{"formula": "Co₂ZnGe", "sg": "Fm3̄m", "xc": "r²SCAN", "bulk modulus [GPa]": 187}
{"formula": "AgHfF₆", "sg": "C2/m", "xc": "r²SCAN+rVV10", "formation energy [eV/atom]": -2.96}